Simulation summary

Q: What does DFT (LDA) give for Zn3Cd5Hg2Se2Te8 (space group Pm) (remark: doubtful: it includes the strain energy of another functional's geometry)?
A: The mixing energy relative to Cd4HgSeTe4 and Zn4HgSeTe4 in the R3m structure is 10.52 meV/atom.

Q: What does DFT (r2SCAN) give for Zn5Cd3Hg2Se2Te8 (space group Pm) (remark: doubtful: it includes the strain energy of another functional's geometry)?
A: The mixing energy relative to Cd4HgSeTe4 and Zn4HgSeTe4 in the R3m structure is 4.053 meV/atom.